Computed values

Compound; Space group; Functional; Result; measured
Bi6Nb5Ta; Cm; DFT-r2SCAN; "density 11.43 g/cm³; mean NN distance 2.874 Å; a 13.11 Å; cell parameter along the b axis 3.827 Å; unit-cell parameter c 11.50 Å; β angle of the conventional unit cell 107.0 °"; -
iron(II) sulfide (FeS); F-43m; DFT-PBE; "density 4.806 g/cm³; mean NN distance 2.145 Å; a 4.953 Å; d_min(Fe–any atom) 2.145 Å"; FeS (phase not stated): density = 4.8 g/cm³ (298 K)